Simulation summary

| crystal | theory | remark | activation energy along the proposed path, from separately adsorbed reactants [eV] |
|---|---|---|---|
| reaction HCl* + O* → OH* + Cl* on W(110) | RPBE//rev-vdW-DF2 | no saddle, as the path falls straight to the products; the top lies below the separated reactants or products | -0.07 |